Computed values

compound & symmetry & case & functional & distance between As and its closest neighboring atom at the core, charge 0 [Å] & Löwdin charge on As at the dislocation core in charge state 0 [e] & distance of the lowest-energy site from the dislocation core centre, charge state 0 [Å] & excess Voronoi volume, in the undecorated dislocation core, of the lowest-energy site for defect charge 0 [%] \\
\hline
aluminum arsenide & F$\bar{4}$3m, cubic & As_Al at the As core of the 90° Shockley partial dislocation, Burgers vector 1/6⟨112⟩, line along ⟨110⟩, glide plane (111), core structure: glide set, with the double-period reconstruction, one defect per 16.1 Å of line & r²SCAN & 2.44 & 0.22 & 4.4 & 5.1 \\
gallium(III) phosphide & F$\bar{4}$3m, cubic & As substituting for Ga at the P core of the full 60° dislocation, Burgers vector 1/2⟨110⟩, line along ⟨110⟩, glide plane (111), core structure: glide set, with a 5/7 ring and a single period, one defect per 15.4 Å of line & r²SCAN & 2.34 & 0.27 & 5.2 & -2.2 \\